Computed values

gaseous Al(C2H5)3, 10 Pa in a N2 background of 100 Pa; CCSD(T)//PBE0-D3(BJ) (remark: not checked against measurements); log10 of the equilibrium monomer fraction at 100 °C, per formula unit 0.0; log10 of the equilibrium monomer fraction at 200 °C, per formula unit 0.0; log10 of the equilibrium monomer fraction at 300 °C, per formula unit 0.0; log10 of the equilibrium monomer fraction at 400 °C, per formula unit 0.0
gaseous WBr5, 10 Pa in 100 Pa of N2; ωB97M-V//PBE0-D3(BJ) (remark: not checked against measurements; spin-orbit coupling is treated only roughly; a ground state's spin is unsure); log10 of the equilibrium monomer fraction at 100 °C, per formula unit 0.0; log10 of the equilibrium monomer fraction at 200 °C, per formula unit 0.0; log10 of the equilibrium monomer fraction at 300 °C, per formula unit 0.0; log10 of the equilibrium monomer fraction at 400 °C, per formula unit 0.0
gaseous HfCl4, 10 Pa in a N2 background of 100 Pa; ωB97M-V//PBE0-D3(BJ) (remark: not checked against measurements); log10 of the equilibrium monomer fraction at 100 °C, per formula unit 0.0; log10 of the equilibrium monomer fraction at 200 °C, per formula unit 0.0; log10 of the equilibrium monomer fraction at 300 °C, per formula unit 0.0; log10 of the equilibrium monomer fraction at 400 °C, per formula unit 0.0
gaseous HfI4, 10 Pa in a N2 background of 100 Pa; ωB97M-V//PBE0-D3(BJ) (remark: not checked against measurements); log10 of the equilibrium monomer fraction at 100 °C, per formula unit 0.0; log10 of the equilibrium monomer fraction at 200 °C, per formula unit 0.0; log10 of the equilibrium monomer fraction at 300 °C, per formula unit 0.0; log10 of the equilibrium monomer fraction at 400 °C, per formula unit 0.0
gaseous RhCl3, 10 Pa in a N2 background of 100 Pa; r2SCAN-D4//PBE0-D3(BJ) (remark: not checked against measurements; a ground state's spin is unsure); log10 of the equilibrium monomer fraction at 100 °C, per formula unit -5.6; log10 of the equilibrium monomer fraction at 200 °C, per formula unit -3.0; log10 of the equilibrium monomer fraction at 300 °C, per formula unit -1.3; log10 of the equilibrium monomer fraction at 400 °C, per formula unit -0.3
gaseous TiF4, 10 Pa in a N2 background of 100 Pa; ωB97M-V//PBE0-D3(BJ) (remark: not checked against measurements); log10 of the equilibrium monomer fraction at 100 °C, per formula unit 0.0; log10 of the equilibrium monomer fraction at 200 °C, per formula unit 0.0; log10 of the equilibrium monomer fraction at 300 °C, per formula unit 0.0; log10 of the equilibrium monomer fraction at 400 °C, per formula unit 0.0
gaseous Sc(N(CH3)2)3, 10 Pa in a N2 background of 100 Pa; PBE0-D3(BJ) (remark: not checked against measurements); log10 of the equilibrium monomer fraction at 100 °C, per formula unit -10.6; log10 of the equilibrium monomer fraction at 200 °C, per formula unit -6.9; log10 of the equilibrium monomer fraction at 300 °C, per formula unit -4.5; log10 of the equilibrium monomer fraction at 400 °C, per formula unit -2.9
gaseous Ta(CH3O)5, 10 Pa in a N2 background of 100 Pa; PBE0-D3(BJ) (remark: not checked against measurements); log10 of the equilibrium monomer fraction at 100 °C, per formula unit -1.8; log10 of the equilibrium monomer fraction at 200 °C, per formula unit -0.1; log10 of the equilibrium monomer fraction at 300 °C, per formula unit 0.0; log10 of the equilibrium monomer fraction at 400 °C, per formula unit 0.0
gaseous RuF5, 10 Pa in a N2 background of 100 Pa; ωB97M-V//PBE0-D3(BJ) (remark: not checked against measurements; spin-contaminated; a ground state's spin is unsure); log10 of the equilibrium monomer fraction at 100 °C, per formula unit -6.2; log10 of the equilibrium monomer fraction at 200 °C, per formula unit -3.1; log10 of the equilibrium monomer fraction at 300 °C, per formula unit -1.3; log10 of the equilibrium monomer fraction at 400 °C, per formula unit -0.1
gaseous ZrBr4, 10 Pa in a N2 background of 100 Pa; r2SCAN-D4//PBE0-D3(BJ) (remark: not checked against measurements); log10 of the equilibrium monomer fraction at 100 °C, per formula unit 0.0; log10 of the equilibrium monomer fraction at 200 °C, per formula unit 0.0; log10 of the equilibrium monomer fraction at 300 °C, per formula unit 0.0; log10 of the equilibrium monomer fraction at 400 °C, per formula unit 0.0
gaseous MoOCl3, 10 Pa in a N2 background of 100 Pa; r2SCAN-D4//PBE0-D3(BJ) (remark: not checked against measurements; a ground state's spin is unsure); log10 of the equilibrium monomer fraction at 100 °C, per formula unit 0.0; log10 of the equilibrium monomer fraction at 200 °C, per formula unit 0.0; log10 of the equilibrium monomer fraction at 300 °C, per formula unit 0.0; log10 of the equilibrium monomer fraction at 400 °C, per formula unit 0.0
gaseous Cu(iPr-amd), 10 Pa in 100 Pa of N2, iPr-amd: N,N'-diisopropylacetamidinate; ωB97M(2)//PBE0-D3(BJ) (remark: not checked against measurements); log10 of the equilibrium monomer fraction at 100 °C, per formula unit -22.9; log10 of the equilibrium monomer fraction at 200 °C, per formula unit -16.3; log10 of the equilibrium monomer fraction at 300 °C, per formula unit -12.1; log10 of the equilibrium monomer fraction at 400 °C, per formula unit -9.1